Simulation summary

crystal & space group & system & functional & result & experimental value \\
\hline
BaTiO3 & Amm2 & +2.25% shear strain between [100] and [001] & PBEsol & ε_s 57.6 & unstrained BaTiO3 (orthorhombic perovskite, Amm2): static permittivity 800 (213 to 268 K, approximate, below 100 MHz) \\
monoclinic ZrSe₂Br₂ & C2/m & (001) in-plane biaxial strain of -1.2% & LDA & calculated energy band gap 1.10 eV & - \\
tetragonal YC₂ & - & +2% axial strain in the [110] direction & CHGNet 0.3.0 (machine-learned potential) & lowest Γ-point phonon frequency excluding acoustic modes (imaginary reported as negative) 72.54 cm⁻¹ & - \\
B2 CoGa & - & - & HSE06 & DOS near E_F (about ±0.4 eV) 0.333 states/eV per atom & - \\
orthorhombic CaMgAu₂Ga & F222 & - & HSEsol & calculated energy band gap 0.00 eV & - \\
Hf2ZrAl & P4/mmm & - & rev-vdW-DF2 & mean atomic volume 20.2 A^3/atom & - \\
orthorhombic YCuZn & Cmcm & - & WC & DOS near E_F (about ±0.2 eV) 0.651 states/eV per atom & - \\
rhombohedral ordered Sn₀.₄Ge₀.₆ & R3m & - & HSE06 & DOS near E_F (about ±0.2 eV) 0.027 states/eV per atom & - \\